Calculated properties

C9H17NO3 (P21) | r²SCAN+rVV10 | nearest-neighbour H–N distance: 1.02 Å | nearest-neighbour H–O distance: 1.03 Å | nearest-neighbour C–H distance: 1.09 Å | nearest-neighbour C–O distance: 1.23 Å | nearest-neighbour C–N distance: 1.33 Å